Computed values

Y6SnSi2Te3 (C2/m) / r2SCAN+rVV10 / real part of the dielectric function at 633 nm 5.3 / ε2 at 633 nm 11
SnZn₃Ir₂Ca₂ (Cm) / r²SCAN / real part of the dielectric function at 633 nm -9.4 / ε2 at 633 nm 17
Sn₂InPd₇ (I4/mmm) / r²SCAN / real part of the dielectric function at 633 nm -9.1 / ε2 at 633 nm 19
Ni₅ScP₂ (Immm) / r²SCAN / real part of the dielectric function at 633 nm -3.5 / ε2 at 633 nm 16
Pu₂AgS₄ (Fd3̄m) / r2SCAN+rVV10 / real part of the dielectric function at 633 nm 7.4 / ε2 at 633 nm 3.6
Ti3Co2In3 (P-62m) / r²SCAN / real part of the dielectric function at 633 nm -0.61 / ε2 at 633 nm 26
Ag₂Sr₂Ba (P4/mbm) / r²SCAN / real part of the dielectric function at 633 nm -6.3 / ε2 at 633 nm 13
C11b CuHf₂ / r²SCAN / real part of the dielectric function at 633 nm 2.7 / ε2 at 633 nm 18
NiThSi (I4₁md) / r²SCAN / real part of the dielectric function at 633 nm 6.3 / ε2 at 633 nm 21
Mg2PdZn3 (R-3m) / r²SCAN / real part of the dielectric function at 633 nm -13 / ε2 at 633 nm 21
Sr2Mg5As3N2 (I4/mmm) / r²SCAN / real part of the dielectric function at 633 nm 5.1 / ε2 at 633 nm 1.1
Cu₄Pd₂La₃ (C2/m) / r²SCAN / real part of the dielectric function at 633 nm -1.2 / ε2 at 633 nm 9.1
CeMgPt (P-62m) / r²SCAN / real part of the dielectric function at 633 nm -6.0 / ε2 at 633 nm 17
CuNi₂Ti₂ (P4/mbm) / r²SCAN / real part of the dielectric function at 633 nm 4.9 / ε2 at 633 nm 27
InSr₂As₂ (Cmc2₁) / r2SCAN+rVV10 / real part of the dielectric function at 633 nm 8.9 / ε2 at 633 nm 5.7
AlBa₄As₄ (P4₂/nmc) / r2SCAN+rVV10 / real part of the dielectric function at 633 nm 7.3 / ε2 at 633 nm 4.2
Zn₃Pt₂RhZr₂Y (Amm2) / r²SCAN / real part of the dielectric function at 633 nm 1.7 / ε2 at 633 nm 19
AlPt₃Ca₂Ge₄ (P4̄m2) / r²SCAN / real part of the dielectric function at 633 nm -4.1 / ε2 at 633 nm 10
SnNi₆Si (P4/mmm) / r²SCAN / real part of the dielectric function at 633 nm -15 / ε2 at 633 nm 25
Pt₁₂TiSc₃ (P4/mmm) / r²SCAN / real part of the dielectric function at 633 nm 17 / ε2 at 633 nm 31
Zr₃As₂P (P3̄m1) / r²SCAN / real part of the dielectric function at 633 nm 2.0 / ε2 at 633 nm 10
Al₄RhLaGe₂ (P4/mmm) / r²SCAN / real part of the dielectric function at 633 nm 1.1 / ε2 at 633 nm 25
Ni2GaAl2 (P-3m1) / r²SCAN / real part of the dielectric function at 633 nm 2.3 / ε2 at 633 nm 16
CrWB (Pnma) / r²SCAN / real part of the dielectric function at 633 nm 1.7 / ε2 at 633 nm 21
Bi₃Rh₂ (P6₃/mmc) / r²SCAN / real part of the dielectric function at 633 nm -13 / ε2 at 633 nm 19
Pr₂CBr (P6₃/mmc) / r²SCAN / real part of the dielectric function at 633 nm 7.9 / ε2 at 633 nm 5.0
Sn₃Ir₄MgCa₂ (P4̄m2) / r²SCAN / real part of the dielectric function at 633 nm -3.7 / ε2 at 633 nm 20
MgPd3Ag2 (Cmmm) / r²SCAN / real part of the dielectric function at 633 nm -8.0 / ε2 at 633 nm 17
YPtAuGa2 (P4/nmm) / r²SCAN / real part of the dielectric function at 633 nm -9.1 / ε2 at 633 nm 12
SnIrHo (P6̄2m) / r²SCAN / real part of the dielectric function at 633 nm 6.6 / ε2 at 633 nm 13
VZrSi (P4/nmm) / r²SCAN / real part of the dielectric function at 633 nm 1.1 / ε2 at 633 nm 24
Zn₅Ca₂Si₃ (P4̄m2) / r²SCAN / real part of the dielectric function at 633 nm -0.98 / ε2 at 633 nm 24